First-principles data

We ran DFT (r2SCAN) on Na2MgH4 (I4/mmm, no. 139) and found that its average volume per atom is 12.2 Å3/atom.